Simulation summary

Crystal & Symmetry & Functional & Theoretical electronic band gap [eV] & experimental value \\
\hline
HfGeS & P4/nmm & DFT-PBE & 0.00 & - \\
Zn$_{2}$SiS$_{4}$ & Pmn2$_{1}$ & hybrid DFT (HSE06) & 4.35 & - \\
BaFeON & I212121 & hybrid DFT (HSE06) & 2.87 & - \\
β-B2O3 & Cmc21 & hybrid DFT (HSE06) & 10.73 & B2O3 (amorphous): optical gap = 7.2 eV (UV absorption edge) \\
ZnHg$_{2}$SrO$_{4}$ & I4/mcm & hybrid DFT (HSE06) & 3.08 & - \\
SbSeBr & Pnma & HSE06 with spin-orbit coupling & 1.82 & band gap = 1.84 eV (SbSI type) \\
h-MnLiBO$_{3}$ & - & DFT-PBEsol & 1.68 & - \\
MoK$_{2}$O$_{4}$ & Fd-3m & hybrid DFT (HSE06) & 6.29 & - \\
Ru$_{3}$As$_{4}$Te$_{2}$ & P2$_{1}$/c & r2SCAN+rVV10 & 1.12 & - \\
HgSrO$_{2}$ & Pnnm & DFT (r2SCAN) & 2.96 & - \\
VCrO$_{4}$ & I4$_{1}$md & r2SCAN+U+rVV10 & 0.32 & VCrO4 (phase II): band gap = 2.6 eV \\
Cs2VMoF6 & P-3m1 & r2SCAN+U & 1.54 & - \\
Pt$_{2}$SBr$_{2}$ & I-4m2 & HSE06+D3 & 2.02 & - \\
MnMgGe & P4/nmm & DFT (r2SCAN) & 0.00 & - \\
TiVF6 & R3 & r2SCAN+U & 0.74 & - \\
NbMnBa$_{2}$O$_{6}$ & I4/mmm & r2SCAN+U & 0.99 & - \\